{"compound": "KHI2", "space_group": "C2/c", "method": "r2SCAN", "enthalpy of formation [eV per atom]": -0.93}
{"compound": "PdSr2", "space_group": "#140", "method": "LDA", "remark": "doubtful: it includes the strain energy of another functional's geometry", "enthalpy of formation [eV per atom]": -0.37}
{"compound": "B11 TiAu", "space_group": "P4/nmm", "method": "MACE-MPA-0 (machine-learned potential)", "enthalpy of formation [eV per atom]": -0.43}
{"compound": "Pb4S3Se", "space_group": "#139", "method": "r2SCAN", "enthalpy of formation [eV per atom]": -0.68}
{"compound": "Mg3RbCs2H9", "space_group": "#166", "method": "PBEsol+D3(BJ)", "remark": "doubtful: it includes the strain energy of another functional's geometry", "enthalpy of formation [eV per atom]": -0.33}
{"compound": "Li5NaCl3Br3", "space_group": "#1", "method": "BEEF-vdW", "remark": "doubtful: it includes the strain energy of another functional's geometry", "enthalpy of formation [eV per atom]": -1.85}
{"compound": "Lu10PN", "space_group": "#10", "method": "r2SCAN", "enthalpy of formation [eV per atom]": -0.52}
{"compound": "Ni2Ir3Co3Si4", "space_group": "#121", "method": "HSE06", "enthalpy of formation [eV per atom]": -0.26}
{"compound": "Ni2Mo", "space_group": "#63", "method": "MACE-MPA-0 (machine-learned potential)", "enthalpy of formation [eV per atom]": -0.06}
{"compound": "MgCaSrP2", "space_group": "#36", "method": "r2SCAN+D3(BJ)-ATM", "remark": "doubtful: it includes the strain energy of another functional's geometry", "enthalpy of formation [eV per atom]": -1.29}
{"compound": "Cd7HgSe8", "space_group": "P3m1", "method": "r2SCAN", "enthalpy of formation [eV per atom]": -0.70}
{"compound": "ZrAlSe", "space_group": "P4/nmm", "method": "SevenNet-0 (machine-learned potential)", "enthalpy of formation [eV per atom]": -0.88}
{"compound": "Al6Cu2Rh3Pt", "space_group": "#107", "method": "PBEsol", "enthalpy of formation [eV per atom]": -0.78}
{"compound": "K2CsI3", "space_group": "#164", "method": "PET-OMAD-S (machine-learned potential)", "enthalpy of formation [eV per atom]": -1.61}
{"compound": "AlWSe4", "space_group": "#12", "method": "GAM", "enthalpy of formation [eV per atom]": 0.09}
{"compound": "InPdCa2", "space_group": "#123", "method": "LDA", "remark": "doubtful: it includes the strain energy of another functional's geometry", "enthalpy of formation [eV per atom]": -0.58}
{"compound": "ZnSn2CdO4", "space_group": "#6", "method": "optB88-vdW", "enthalpy of formation [eV per atom]": -1.41}
{"compound": "SnW2S4Se2", "space_group": "#156", "method": "r2SCAN+rVV10", "enthalpy of formation [eV per atom]": -0.54}
{"compound": "AuRh2Co", "space_group": "#119", "method": "SevenNet-l3i5 (machine-learned potential)", "enthalpy of formation [eV per atom]": 0.18}
{"compound": "Ba2SrCa", "space_group": "F-43m", "method": "rev-vdW-DF2", "enthalpy of formation [eV per atom]": 0.02}
{"compound": "Mg2Hg2Se3Te", "space_group": "P3m1", "method": "r2SCAN+rVV10", "enthalpy of formation [eV per atom]": -0.73}
{"compound": "Ba2RuRhSi2", "space_group": "P-4m2", "method": "PET-MAD-S 1.6 (machine-learned potential)", "enthalpy of formation [eV per atom]": -0.73}
{"compound": "Hg4Se2STe", "space_group": "#38", "method": "HSE06", "enthalpy of formation [eV per atom]": -0.27}
{"compound": "W4Nb2Ta2BC3", "space_group": "#8", "method": "r2SCAN+D3(BJ)-ATM", "enthalpy of formation [eV per atom]": -0.39}
{"compound": "Al3Ga2P2Sb3", "space_group": "#160", "method": "HSE06", "enthalpy of formation [eV per atom]": -0.35}
{"compound": "Cu2RhTi", "space_group": "#123", "method": "LDA", "enthalpy of formation [eV per atom]": -0.30}
{"compound": "W2CSi", "space_group": "#26", "method": "r2SCAN", "enthalpy of formation [eV per atom]": 0.22}
{"compound": "GaAlPdRu", "space_group": "#47", "method": "PET-OMAD-S (machine-learned potential)", "enthalpy of formation [eV per atom]": -0.69}
{"compound": "B3PAsSb", "space_group": "#156", "method": "revTPSS", "remark": "doubtful: it includes the strain energy of another functional's geometry", "enthalpy of formation [eV per atom]": 0.11}
{"compound": "TlNaSe2", "space_group": "#160", "method": "PET-OMat-S (machine-learned potential)", "enthalpy of formation [eV per atom]": -0.49}
{"compound": "HfGeS4", "space_group": "I41/a", "method": "PBEsol", "enthalpy of formation [eV per atom]": -0.86}
{"compound": "Ge3SiO8", "space_group": "Immm", "method": "PBEsol+D3(BJ)", "remark": "doubtful: it includes the strain energy of another functional's geometry", "enthalpy of formation [eV per atom]": -1.99}